Crystal, Symmetry, System, Theory, Remark, Result
indium antimonide-I, -, fluorine dopant on an antimony site (FSb), DD-RSH-CAM, "an unsure finite-size correction; a charge may not be stable; spin-orbit coupling matters here, and is left out; this method missed its lab check", trap level Et − Ev (+2/0) 0.11 eV; trap depth Ec − Et (+2/0) 0.32 eV
the gas-phase dissociative electron attachment e⁻ + NbBr → Nb⁻ + Br, -, -, ωB97M-V//ωB97X-D3(BJ), "not checked against measurements; includes a large, rough spin-orbit shift; an atom's spin-orbit lowering may be too small", thermodynamic threshold energy at 0 K 3.13 eV
amorphous 1:1:2 indium-gallium-zinc oxide, -, "O atom (bonded to 1 In and 3 Zn; to 1 In and 2 Zn without the defect; 2.60 Å from the defect) at interstitial H (charge -1; as H on metal; nearest metals Zn at 1.7 Å, In at 1.9 Å, Zn at 2.3 Å, Zn at 2.9 Å and Ga at 3.1 Å)", r2SCAN, "not checked against measurements; a learned potential made the glass; usually not the lowest form at this charge; includes a lasting rearrangement of the glass; without the cell's charged background, about 0.2 eV higher per unit of positive charge; with the core hole its sign may differ", initial-state chemical shift of the O 1s binding energy from its mean in the defect-free film -0.16 eV; initial-state O 1s core-level binding energy shift relative to the same atom in the defect-free structure 0.31 eV
the aqueous cleavage of the Si-O bond of Si(OH)3-OAl(OH)3⁻ (a cluster model of a silicate of Al) by water (helped by H3PO4), -, "3 further explicit waters, etchant at 1 mol/L, associative path", ωB97M-V/SMD//B3LYP-D4, "this method missed its lab check; includes the metal's uptake of water; the metal may hold too few waters; forms with a further bridge, which can be much lower, were left out", "ΔEel(separated reactants → reactant complex) -86.7 kJ/mol; Eel(TS1, Si-O formation) − Eel(separated reactants) -12.3 kJ/mol; ΔE_elec of the first intermediate (adduct) vs. separated reactants -28.8 kJ/mol; electronic energy of the second saddle point (H transfer) relative to the separated-reactant asymptote -24.2 kJ/mol; electronic energy of the second intermediate (adduct) relative to the isolated reactants -43.8 kJ/mol; ΔEel of the Si–O bond-breaking transition state TS3 vs. separated reactants -33.7 kJ/mol"
"SiBr/HfSi(210) adsorption system (Si-terminated surface, crystal axes chosen so that b < c < a)", -, -, RPBE//rev-vdW-DF2, "the same calculation in rev-vdW-DF2 missed its lab check; some starts fell apart, so it may be short-lived", "formation energy referenced to gas-phase SiH₄, HBr and H₂ -0.83 eV"
amorphous 2:1:1 indium-gallium-zinc oxide, -, "Ga atom (bonded to 5 O; to 4 O without the defect; 2.41 Å from the defect) at an O vacancy holding two H (charge +2; as one H on metal and a hydroxyl; the missing O was bonded to 1 In, 1 Ga and 2 Zn; nearest metals In at 1.8 Å, Zn at 2.0 Å, Zn at 2.2 Å, Ga at 2.4 Å and Zn at 3.6 Å)", r2SCAN, "not checked against measurements; a learned potential made the glass; without the cell's charged background, about 0.2 eV higher per unit of positive charge; with the core hole its sign may differ", initial-state chemical shift of the Ga 1s binding energy from its mean in the defect-free film 0.04 eV; initial-state Ga 1s core-level binding energy shift relative to the same atom in the defect-free structure 0.12 eV
gaseous BHEt⁻, -, "singlet, anion of: ethylhydridoboron", ωB97M-V//ωB97X-D3(BJ), a ground state's spin is unsure, singlet–triplet electronic energy gap (ET − ES) 0.33 eV
stack of orthorhombic Hf0.5Zr0.5O2 between W(001) electrodes, -, interface 2, HSE06, one small model of the interface; this method failed its lab check on electron barriers, hole Schottky barrier height at the metal/oxide interface 3.98 eV
bare RuAl(110), -, "surface Ru atom (bonded to 6 Al and 4 Ru, and to O of the adsorbate; 0.1 Å above the adsorbate-free surface's top heavy atom) beside intact adsorbed H2O, coverage 1.00 per nm²", r²SCAN ΔSCF on r²SCAN+rVV10 geometries, "its lab check passed, but had no case like this", ruthenium 3d5/2 core-electron binding energy shift (ΔCEBE) from the same level in the substrate 0.11 eV; initial-state contribution to the substrate-referenced ruthenium 3d5/2 binding-energy shift 0.26 eV; relaxation contribution to the Ru 3d5/2 chemical shift with respect to the substrate peak -0.15 eV
reaction GaCl₂I(g) → GaClI(g) + Cl(g), -, -, r²SCAN-D4//ωB97X-D3(BJ), not checked against measurements, bond dissociation energy at 0 K 3.99 eV
gaseous SnS2, -, name: tin disulfide, binary-encounter-Bethe (BEB) theory on Hartree-Fock orbitals with an ωB97M-V threshold, not checked against measurements, position of the maximum in the electron ionisation cross-section 56 eV
MoSi2, I4/mmm, "free-standing 1.81 nm thick (110) film, 8 atomic layers, 300 K, current along [1-10]", PBEsol + non-self-consistent spin-orbit coupling on rescaled r²SCAN geometries, not checked against measurements, ballistic electrical conductance per unit width with a rigid -0.2 eV shift of the Fermi level 5.02 G₀/nm; ballistic electrical conductance per unit width with a rigid -0.1 eV shift of the Fermi level 4.05 G₀/nm; ballistic electrical conductance per unit width with a rigid +0.1 eV shift of the Fermi level 9.24 G₀/nm; ballistic electrical conductance per unit width with a rigid +0.2 eV shift of the Fermi level 9.85 G₀/nm
"initially bare NiSi(010), in the setting Pnma, whose b is the shortest axis, after adsorbing 0.9 F per nm²", -, "reaction 1/2 F2(g) → F(surface), 1.13 nm² cell", RPBE//r²SCAN+rVV10, "not checked against measurements; a rebuilt layer, which a real surface needn't reach; the starting surface has a lower form", average reaction energy from zero to this coverage -4.16 eV
ScSi (scandium monosilicide), Cmcm, silicon self-interstitial (Siᵢ), PBEsol + transition-state theory with r²SCAN vibrations, the same calculation in r2SCAN missed its lab check on diffusion in compounds, "log10(D_defect,a / cm² s⁻¹) at 300 °C -15.5"
amorphous InGaZnO4 (cooled at 3 K/ps), -, "O atom (bonded to 2 In and 2 Zn; 3.24 Å from the defect) at interstitial H (charge +1; as a hydroxyl; nearest metals Zn at 2.3 Å, Ga at 2.4 Å, In at 2.5 Å, In at 2.8 Å and Zn at 3.0 Å)", LAK on r²SCAN geometries, "such values missed their lab check; a learned potential made the glass; includes a lasting rearrangement of the glass; the sign means little, as η is near 1", ¹⁷O C_Q -2.04 MHz
interstitial H in amorphous In-Zn oxide (In:Zn = 1:2), -, "charge +1, as a hydroxyl whose O is bonded to Zn at 1.99 Å, Zn at 2.03 Å, Zn at 2.12 Å, with the next O 1.74 Å from H", r2SCAN, a learned potential made the glass; this method's wavenumbers just missed their lab check, O-H stretching mode frequency (harmonic) 3265 cm-1; d_O-H 0.986 Å; Bader charge on H 0.59 e
"1,2,4-triazole adsorbed on α-cristobalite SiO2(101) with 2.4 OSiMe3 and 2.4 OH per nm²", -, "coverage 0.61 per nm², intact", HSE06-D3//r²SCAN+rVV10, "not checked against measurements; distant slab atoms move, so it may depend on the cell's size; one of several forms of this termination", adsorption energy E_ads (negative = exothermic) -0.91 eV
amorphous In-Ga-Zn oxide (In:Ga:Zn = 3:1:2), -, "Ga atom (bonded to 4 O; 3.05 Å from the defect) at interstitial H (charge -1; as H on metal; nearest metals Ga at 1.7 Å, In at 1.9 Å, Zn at 2.2 Å, Ga at 3.0 Å and In at 3.4 Å)", r2SCAN, such values missed their lab check; a learned potential made the glass; the structure isn't a minimum in HSE06; usually not the lowest form at this charge, ⁷¹Ga quadrupole coupling constant (C_Q) 17.7 MHz; electric field gradient asymmetry parameter 0.73
an interstitial H2 molecule in amorphous Ga-Zn oxide (Ga:Zn = 2:1), -, mean over sites beside voids, r²SCAN + transition-state theory, a learned potential made the glass; not checked against measurements, "log10 of the lowest-barrier hop rate per second for H₂ migration, charge 0, at 100 °C 0.9; log10 of the lowest-barrier hop rate per second for H₂ migration, charge 0, at 250 °C 4.1; log10 of the lowest-barrier hop rate per second for H₂ migration, charge 0, at 400 °C 5.9"
beta-Si3N4, P63/m, "Y on Si's site, net spin 1 μB at charge 0 and 0 μB at charge -1", HSE06 + one-dimensional multiphonon theory, "from an extrapolated curve; near or past the s-wave limit, so it only shows fast capture; such values missed their lab check badly, and real capture can be far faster", "hole-capture cross section of the -1 charge state at 300 K, direct multiphonon process 9.3e-14 cm²; hole-capture cross section of the -1 charge state at 150 K, direct multiphonon process 1.9e-13 cm²; hole-capture cross section of the -1 charge state at 450 K, direct multiphonon process 5.8e-14 cm²; hole trapping coefficient at 300 K via direct multiphonon emission, trap charge state -1 prior to capture 1.1e-06 cm³/s; Ea of the hole-capture cross-section σp(T) around 300 K (initial charge state q = -1) -0.03 eV"
gas-phase dissociative electron attachment e⁻ + AlH2(NMe2) → AlH(NMe2) + H⁻, -, -, PBE0-D3(BJ)//ωB97X-D3(BJ), not checked against measurements, thermodynamic threshold energy at 0 K 2.85 eV
gas-phase cleavage of PO₂(OH)⁺ into PO₂ and OH with charge retention on OH, -, -, ωB97M-V//ωB97X-D3(BJ), not checked against measurements, 0 K dissociation energy 5.57 eV
bare (110)-oriented tungsten surface, -, "Cl atom (bonded to 3 W of the surface) of the adsorbed product of the step SiH2Cl2 → SiH2Cl* + Cl*, coverage 0.88 per nm²", r²SCAN ΔSCF on r²SCAN+rVV10 geometries, not checked against measurements; the product may have lower forms, "Cl 2p3/2 binding energy shift relative to Cl bonded to Si in gas-phase SiH₂Cl₂ (work function of the adsorbate-free surface added) -1.91 eV; Cl 2p3/2 CLS in the initial-state approximation, relative to Cl bonded to Si in gas-phase SiH₂Cl₂, after addition of the adsorbate-free slab's work function 1.56 eV; final-state relaxation contribution to the Cl 2p3/2 chemical shift from chlorine bonded to silicon in the free SiH₂Cl₂ molecule, vacuum-referenced by adding the adsorbate-free surface's work function -3.47 eV"
"O-site vacancy in amorphous quaternary In–Ga–Zn–O, In:Ga:Zn = 3:2:1", -, 174-atom sample no. 4, HISS + transition-state theory with r²SCAN prefactors, a learned potential made the glass; not checked against measurements; corrected for the glass's own relaxation; a lower path may be missing, "Ea(D) of the defect (q = +2, 100–400 °C) 1.78 eV; log10 D0 (cm²/s), q = +2, 100–400 °C -1.1"
bare (0001)-oriented cobalt surface, -, "surface Co atom (bonded to 9 Co, and to Cl of the adsorbate; 0.1 Å above the adsorbate-free surface's top heavy atom; one of 3 alike) beside reacted HCl (split into Cl (on Co) and H (on Co)), coverage 1.19 per nm²", RPBE ΔSCF on r²SCAN+rVV10 geometries, other products may be lower; about the mean of a spin-split line, cobalt 2p3/2 core-electron binding energy shift (ΔCEBE) from the same level in the substrate -0.19 eV
V_O defect in the interface region of HfO₂ on Si(001), -, "3.2 Å into the amorphous HfO2 from interface 2, the lower (001) face of Si against HfO2, at a site bonded to 3 Hf", TASK, one site in one model; not converged with the cell's size; a lower structure may be missing; the same calculation in HSE06 missed its lab check, +2/+1 CTL with respect to the VBM of Si 0.20 eV
"h-BN-like Ga₀.₇₅Sc₀.₂₅N with 4.17% Y substitution on the cation sublattice, layers constrained to be planar", -, "stress-free, one quasi-random Ga34Sc12Y2N48 cell", r²SCAN+rVV10, -, mean atomic charge of Ga from Bader analysis 1.67 e; mean atomic charge of Sc from Bader analysis 1.90 e; mean atomic charge of Y from Bader analysis 1.99 e; mean atomic charge of N from Bader analysis -1.74 e
amorphous 4:1:1 indium-gallium-zinc oxide, -, "Zn atom (bonded to 5 O; to 6 O without the defect; 3.80 Å from the defect) at an O vacancy (charge 0; the missing O was bonded to 4 In; nearest metals In at 1.7 Å, In at 1.9 Å, In at 2.4 Å, In at 2.7 Å and In at 3.5 Å)", LAK on r²SCAN geometries, such values missed their lab check; a learned potential made the glass, ⁶⁷Zn quadrupolar coupling constant C_Q 14.4 MHz
isolated Cu adatom on Ru(0001) under 1.5% biaxial tensile strain, -, -, transition-state theory on RPBE with r²SCAN+rVV10's prefactor, "not checked against measurements; only a scale, as the barrier is under 3 kT", jump rate per path along the easiest diffusion direction at 250 °C 2e+11 s⁻¹; jump rate per path along the easiest diffusion direction at 400 °C 3.4e+11 s⁻¹
amorphous In-Ga-Zn oxide (In:Ga:Zn = 1:2:1), -, "Ga atom (bonded to 5 O; 3.82 Å from the defect) at an O vacancy holding two H (charge 0; as two H on metals; the missing O was bonded to 1 In, 2 Ga and 1 Zn; nearest metals Ga at 1.8 Å, Ga at 2.1 Å, In at 2.1 Å, Zn at 2.6 Å and Zn at 3.6 Å)", LAK on r²SCAN geometries, such values missed their lab check; a learned potential made the glass, ⁷¹Ga quadrupole coupling constant (C_Q) 26.5 MHz
"Hf₀.₅Zr₀.₅O₂:Ga (Pca2₁, 12.5% cation-site substitution, 3.12% of O sites vacant for charge balance)", -, "stress-free, one quasi-random Hf14Zr14Ga4O62 cell, uniform polarization reversal with oxygen crossing the cation planes, through Pbcm", PBEsol, the same calculation in r2SCAN+rVV10 missed its lab check; includes an atom's hop to another site; real films switch at far lower fields, "intrinsic Ec from the steepest slope of the path (forward) 16.1 MV/cm; intrinsic coercive field from max. dE/dP along the path, backward switching 13.8 MV/cm"
hydroxylated alpha-Al₂O₃ (0001) carrying 15.3 × 10¹⁴ bridging OH/cm², -, "band of the O-H stretch of OH bonded to two Al (the lower in wavenumber of 2 such; 4 modes per cell) at the reacting site before the step O-H* + MoOCl4 → O-MoOCl3* + HCl, 1.4 nm² cell", PBEsol, not checked against measurements, infrared intensity per cell for polarization perpendicular to the surface 29 km/mol